PtSn2VS8 (P-3m1, No. 164), collinear AFM, moments changing sign from one (0001) plane to the next | HSE06 | magnetic moment 0.00 μB per atom
SnPt2Pu2 (P4/mbm, No. 127) | LDA (VWN) | magnetic moment 2.03 μB per atom
Mn7Pd9 (I4/mmm) | BEEF-vdW (remark: not the ground state) | magnetic moment 1.95 μB per atom
D03 triiron aluminide | PBEsol+SOC | magnetic moment 1.45 μB per atom; vs lab value: saturation moment per atom 1.3 μB
Cr3K2CsTe6 (C2/m, No. 12), collinear AFM, moments changing sign from one (100) plane to the next | PBEsol+SOC | magnetic moment 0.00 μB per atom
Ni2Co7Y3 (R-3m, No. 166) | rev-vdW-DF2 | magnetic moment 0.59 μB per atom
cesium hexafluoroosmate(V) (R-3m, No. 166) | TPSS | magnetic moment 0.38 μB per atom
Mn2Pd3Fe3 (Pmmm, No. 47) | TPSS (remark: not the ground state) | magnetic moment 2.08 μB per atom
Pt4CoAl5 (P4/mmm), on the lattice of Rh4CoAl5 | r2SCAN+rVV10 | magnetic moment 0.08 μB per atom
OsBaSbO6 (P312, No. 149) | HSE06 | magnetic moment 0.33 μB per atom
Mg2Co3Ga (R-3m) | TPSS | magnetic moment 0.66 μB per atom
1T-vanadium ditelluride | TM | magnetic moment 0.37 μB per atom